Simulation summary

r²SCAN+rVV10 gives Sr3LaAsTe2Se (space group R3m) a density of 5.05 g/cm³, an energy above competing phases of 49 meV/atom and a cohesive energy of 4.63 eV/atom.
r2SCAN gives the (111) surface of La7YO12 (space group C2/c) a surface energy of 0.77 J/m2.
r²SCAN+rVV10 predicts that CaMgCdTe3 (space group Cc) has a net magnetic moment of 0.00 μB/atom.
r²SCAN+rVV10 predicts that Cs4Zr5O12 (space group P-3m1) has a bulk modulus of 80 GPa.
r²SCAN+rVV10 gives the (1 1 1) surface of (CO2)(TeF6) (space group P-1) a surface energy of 0.11 J/m2.
r²SCAN+U gives Ba7CuFe8As16O44 (space group Pm) a formation energy of -1.88 eV/atom.
r2SCAN predicts that Hf2Zr2Pb3B3 (space group P3m1) has a volume of 19.2 Å³/atom.
r2SCAN predicts that Y3Si4 (space group Cmcm) has a shear modulus of 58 GPa and a Young's modulus of 141 GPa.
r2SCAN gives BaSrTh2Sc4Pt2Ge2N2 (space group Pmma) a volume of 22.3 Å³/atom.
HISS predicts that LiB6C (space group Amm2) has a calculated band gap by HISS of 2.33 eV and a calculated excess of the least direct gap over the band gap by HISS of 0.49 eV.
r2SCAN gives Rb3Sc8S12 (space group P2/m) a volume of 22.9 Å³/atom.
r²SCAN+rVV10 predicts that MgBe3Te4 (space group I-42m) has a net magnetic moment of 0.00 μB/atom.
r2SCAN predicts that the Fe4Co (2 1 5) surface (space group I4/mmm) has a work function of 4.13 eV.
HSE06 predicts that Cs7MgTe5F23 (space group P-1) has a calculated band gap of 2.81 eV.
r2SCAN gives VAl2Ge (space group I4/mmm) a formation energy of -0.18 eV/atom.
r2SCAN predicts that Na26YNb7O32 (space group P1) has a density of 3.77 g/cm³, an energy above competing phases of 35 meV/atom and a cohesive energy of 4.89 eV/atom.
HSE06 gives double perovskite Ba2YBiO6 a calculated band gap of 3.97 eV.
r²SCAN+rVV10 predicts that Pd29Se4 (space group P4mm) has a mean surface energy of the equilibrium shape of 0.95 J/m², a share of the equilibrium shape on its main form of face of 58 %, a flatness of the equilibrium shape of 3.11, an elongation of the equilibrium shape of 1, a sphericity of the equilibrium shape of 0.75 and a formation energy of a 5 nm particle of 0.083 eV per atom.
r2SCAN gives Rb2Mg2SbAs (space group P4mm) a bulk modulus of 24 GPa.
r2SCAN predicts that Ag7Ga6Te13 (space group C2221) (remark: −1.16 eV on another face) has an adsorption energy of HCOO by r2SCAN of -0.46 eV.
r2SCAN predicts that La2Ru (space group Pnma) has a volume of 27.9 Å³/atom.
r2SCAN predicts that the HfMnSi (1 0 1) surface (space group Pnma) (remark: on (101), N next to Hf and Mn, H to Mn) has a barrier to splitting adsorbed NH3 in r2SCAN of 0.85 eV and a transition-state energy for splitting NH3 in r2SCAN of -0.58 eV.
r2SCAN gives As2O3 (space group Pna21) a density of 3.95 g/cm³, an energy above competing phases of -114 meV/atom and a cohesive energy of 4.11 eV/atom. In experiments on As2O3 (amorphous), the density is 3738 kg/m³ (298 K). In experiments on As2O3 (phase not stated), the cohesive energy is 4.16 eV per atom (heats of formation).
r2SCAN gives SrCaFe2O5 (space group P212121) a formation energy of -2.40 eV/atom.
an optimally tuned hybrid (PBE-based, with a spin-orbit correction) predicts that chalcopyrite copper aluminum ditelluride has a calculated excess of the least direct gap over the band gap, by the optimally tuned hybrid of 0.00 eV.
HSE06 predicts that NaLiGd2Si4N8 (space group Pca21) (remark: the magnetic order is undecided) has a largest atomic moment of 6.92 μB, a magnetisation of 0.00 T and a lead of parallel spins over the best other order of 0.0 meV per magnetic atom.
HSE06, as a correction to r²SCAN+rVV10 predicts that the (001) surface of NiTiF8 (space group P-421m) has an ionisation energy by HSE06 of 11.42 eV and an electron affinity by HSE06 of 8.00 eV.
r²SCAN+rVV10 gives SrLaInSeS3 (space group Pmc21) a bulk modulus of 64 GPa.
HSEsol predicts that Ta3VSb12O32 (space group P1) has a volume of 12.8 Å³/atom.
r2SCAN predicts that zirconium dialuminide (space group Fd-3m) has a bulk modulus of 122 GPa.
r2SCAN gives SnAs2O6 (space group P-31m) a volume of 12.4 Å³/atom.
r2SCAN predicts that CrCo2Pt4 (space group C2/m) has a bulk modulus of 212 GPa.